First-principles data

| formula | symmetry | system | method | remark | result |
|---|---|---|---|---|---|
| Co20Al80 in amorphous form | - | structure obtained by quenching the liquid | PBEsol | a learned potential made the glass | shortest Co–Co distance 2.56 Å; shortest Co–Al nearest-neighbor distance 2.28 Å; shortest Al–Al distance 2.50 Å |
| Lu3Cu3Ga8 intermetallic | Immm, orthorhombic | r2SCAN-relaxed structure, a < b < c | r2SCAN + spin-orbit coupling | - | average Fermi velocity 5.31 ×10⁵ m/s |
| SiFI* → SiI* + F* step on the Si-terminated PtSi(011) slab (axes b < a < c) | - | - | rev-vdW-DF2 | not checked against measurements | reaction energy with each species adsorbed separately -0.48 eV |
| anatase TiO2 | I41/amd, tetragonal | interstitial Li (Li_i) | HSE06 | a lower state may be missing; this method missed its lab check | most positive stable charge 1 e; lower end of the stable charge-state range 0.00 e |
| NH2/NH-terminated β-Si3N4(0001) with 6.0 NH2 nm⁻² and 6.0 NH nm⁻² | - | Si atom (in C4H12NSi; bonded to 2 H and N, and to N of the surface) of the adsorbed product of the step N-H* + SiH2(NEt2)2 → N-SiH2(NEt2)* + HNEt2, coverage 0.67 × 10¹⁴ cm⁻² | r2SCAN on r2SCAN+rVV10 geometries | the product may have lower forms | Si Bader charge (ground state) 2.87 e; final-state partial charge on Si from Bader analysis, including the charge of the core hole 2.47 e; ΔN_Bader of the adsorbate (core-hole state minus ground state, overestimates charge transfer) 0.33 |
| clean W(110) | - | reaction [C4H7O]* + Hf(NEtMe)4 → NEtMe* + [C4H7O]Hf(NEtMe)3* (Hf(NEtMe)4 = tetrakis(ethylmethylamido)hafnium) at a full inhibitor layer of butanal (bound by butanal → C4H7O* + ½ H2; 4.0 per nm²), less one molecule per cell,, 1.48 nm² supercell, gas pressure 10 Pa | transition-state theory on r2SCAN+rVV10 | not checked against measurements; from a constrained structure, not a true saddle; with estimated vibrations | log₁₀ of the Arrhenius prefactor for the surface reaction starting from the adsorbed state, in s⁻¹, at 250 °C 9.4; lg(k/s⁻¹) for the reaction starting from the adsorbed state, 250 °C -11.5 |
| TiN(111)–orthorhombic Hf0.5Zr0.5O2–TiN(111) sandwich structure with its oxygen content raised by 5.6 atoms/nm² | - | Al on Hf's site (3.1 Å into the orthorhombic Hf0.5Zr0.5O2 from the electrode's outer plane that the polarization points towards; nearest its centre are Al at 0.0 Å, O at 1.8 Å and O at 1.9 Å) in a stack | PBEsol on r2SCAN geometries | atoms' shifts narrowly missed their lab check; one small model of the interface; the oxide has a head-to-head domain wall | O 1s ΔBE due to the defect (initial state, single atom, r = 1.8 Å from the defect centre) -0.19 eV; mean initial-state O 1s core-electron binding energy shift (ΔCEBE) induced by the defect on 2 atoms lying 1.9 Å from its centre, the lower in value of 2 classes at that radius -0.36 eV; change in O 1s binding energy on introducing the defect (initial-state model, single atom, higher in value of 2 kinds of site 1.9 Å from the defect centre) -0.24 eV; O 1s ΔBE due to the defect (initial state, single atom, r = 2.0 Å from the defect centre) -0.20 eV; Zr 3d ΔBE due to the defect (initial state, single atom, r = 3.0 Å from the defect centre) -0.22 eV; mean initial-state Zr 3d core-electron binding energy shift (ΔCEBE) induced by the defect on 2 atoms lying 3.1 Å from its centre -0.14 eV |
| an extra Ir atom in hydrogenated amorphous silicon nitride (SiN:H) with 20% H | - | mean over cells' lowest sites | DD-PBE0 on r2SCAN geometries | not checked against measurements; the glass is a bond-switching model | (+1/+3) transition level above the valence band 1.06 eV; (-1/+1) transition level above the valence band 2.87 eV |
| amorphous In-Ga-Zn oxide (In:Ga:Zn = 10:1:1) | - | O atom (bonded to 3 In; 2.63 Å from the defect) at an O vacancy holding one H (charge +1; as H on metal; the missing O was bonded to 4 In; nearest metals In at 2.2 Å, In at 2.2 Å, In at 2.5 Å, In at 3.1 Å and Zn at 3.4 Å) | HSE06 on r2SCAN geometries | such values missed their lab check; a learned potential made the glass | NQCC C_Q for ¹⁷O 4.68 MHz |
| wurtzite-type AlN containing O at 6.25% of anion sites and charge-balancing cation vacancies at 2.08% of cation sites | - | (0001) film under +3% biaxial epitaxial strain, Al47N45O3 cell | r²SCAN | the same calculation in HSE06 missed its lab check | calculated energy gap (counting any defect levels) 3.58 eV |
| the gas-phase dissociative electron attachment e⁻ + SiCl2(OMe2) → SiCl(OMe2)⁻ (as loosely held pieces) + Cl | - | - | B2GP-PLYP-D3(BJ)//ωB97X-D3(BJ) | not checked against measurements | thermochemical threshold at 0 K 3.67 eV |
| In/W co-substituted anatase TiO2 with 2 In and 1 W on the Ti sublattice per 8 f.u. | - | lowest-energy config. found, stress σ = 0, s.g. P1 | r2SCAN+rVV10 | not checked against measurements | smallest lattice constant 3.837 Å; second-largest lattice parameter 3.848 Å; lattice constant along the longest crystallographic axis 9.966 Å; V_f.u. 36.78 Å³; largest atomic shift from an ideal position 0.23 Å |
| gas-phase reaction Pd(EtCp)2 → Pd(EtCp) + EtCp | - | - | a collision-limit estimate on ωB97M(2)//PBE0-D3(BJ) | not checked against measurements; a ground state's spin is unsure | upper bound on log10(k∞/s⁻¹) at 200 °C -9.1; upper bound on log10(k∞/s⁻¹) at 300 °C -3.9; upper bound on log10(k∞/s⁻¹) at 400 °C -0.3 |
| initially bare Si0.5Ge0.5(100), with buckled dimers (p(2×2)), after adsorbing 4.9 HCl per nm² | - | removal of one surface atom as SiCl3(g), 1.23 nm² surface cell | r2SCAN+rVV10 | not checked against measurements; a rebuilt layer, which a real surface needn't reach; an upper bound; one random arrangement of the alloy | energy of removal at the most favourable site found, using surface ligands where any are needed 2.94 eV |
| CuSe2 | Pa-3 | r2SCAN structure | r²SCAN | - | product of bulk resistivity and electron mean free path, ρ₀λ, for constant mean free path 15.3 ×10⁻¹⁶ Ω m² |
| α-cristobalite SiO2(101) with 4.9 single silanols per nm² | - | reaction O-HfCl3* + NH3 → O-HfCl2(NH2)* + HCl (co-reactant's ligand exchange; following O-H* + HfCl4 → O-HfCl3* + HCl; the grafted Hf is bonded to one O and one OH of the surface), 1.63 nm² cell | RPBE//r2SCAN+rVV10 | r2SCAN+rVV10 missed its lab check on barriers; the saddle may be that of another motion | barrier height referenced to the adsorbed state 1.51 eV; E_TS − E(separated reactants) 0.77 eV; reverse activation barrier measured from the adsorbed final state 0.03 eV; maximum uphill energy along the full pathway through desorption, from any state to any later one 1.51 eV |
| wurtzite AlN with Sc on 16.7% of the cation sites | - | (0001) film at -2% biaxial strain, one quasi-random Al40Sc8N48 cell | r2SCAN+rVV10 | - | mass density ρ 3.419 g/cm3; effective IR-active phonon frequency for E ⊥ c 668 cm⁻¹; effective polar phonon frequency along c 590 cm⁻¹ |
| amorphous phase of InGaZnO4 (270 K/ps quench) | - | 24 In atoms, defect-free, melt-quenched sample 6 | r²SCAN | such values missed their lab check, which had only other elements; a learned potential made the glass | avg. ¹¹⁵In QCC magnitude (C_Q, all sites) 227 MHz; mean abs(C_Q) of ¹¹⁵In (10 sites, In–O CN = 5) 262 MHz; mean abs(C_Q) of ¹¹⁵In (13 sites, In–O CN = 6) 201 MHz |
| Ge–Si oxidation by HO2⁻(aq) in SiGe modeled as the GeH2(SiH3)-SiH3 cluster | - | 2 additional explicit water molecules, 1 M etchant, stepwise oxidation | PBE0-D3(BJ)/SMD//B3LYP-D4 | this method missed its lab check; the change with temperature is unreliable; ωB97M-V's barriers for Ge and SiGe are far above those from measured etch rates | per-bond log10 TST rate (rate in s⁻¹) for 1 M etchant at T = 80 °C 5.2 |
| β-Ga2O3 | C2/m | W on Ga's site, charge +2, spin 1/2, on the Ga site with 6 O at a mean 2.00 Å, about Cs symmetry, nucleus: Ga with 4 O at 1.82 to 1.91 Å, 3.51 Å from the atom with the most spin, mean of 2 alike | r2SCAN on HSE06 geometries | - | ⁶⁹Ga quadrupole coupling constant 24.6 MHz; Voronoi atomic spin population ρ 0.001 electrons |
| gas-phase reaction RuF6 → RuF5 + F | - | - | a collision-limit estimate on ωB97M-V//PBE0-D3(BJ) | not checked against measurements | upper bound on log10(k∞/s⁻¹) at 200 °C 0.9; upper bound on log10(k∞/s⁻¹) at 300 °C 3.7; upper bound on log10(k∞/s⁻¹) at 400 °C 5.8 |
| zincblende InP | F-43m, cubic | interstitial Al (Al_i) | G0W0@r2SCAN + r2SCAN+rVV10 relaxation energies | a lower state may be missing; not converged with the cell's size; not checked against measurements | (+1/+2) double donor level above the valence band 1.22 eV |
| clean Co(0001) | - | full inhibitor layer of 3-hexyne (bound by hexyne → C6H9* + ½ H2), 1.47 nm² supercell, coverage of 3.4 molecules/nm² | r2SCAN+rVV10 | - | maximum opening diameter after the weakest-bound molecule is lost 3.6 Å; surface coverage θ from the molecules' van der Waals radii 0.96; largest pinhole diameter 1.3 Å; average elevation of the molecules' outermost atoms above the surface 5.0 Å |
| sinoite (Si2N2O) | - | H–B complex (H_i–B_Si), charge -1, spin 1/2, about C1 symmetry, nucleus: O with 1 B at 1.48 Å and 1 Si at 1.60 Å, 2.29 Å from the atom with the most spin | HSE06 | this charge is never the stable one | isotropic part of the ¹⁷O hyperfine tensor -22.0 MHz; ¹⁷O dipolar hyperfine coupling T (A∥ = a_iso + 2T) -7.06 MHz; ¹⁷O C_Q -6.61 MHz; EFG asymmetry parameter η 0.10; Voronoi atomic spin population ρ 0.037 electrons; site-projected net spin of s character (PAW sphere) 0.003 electrons |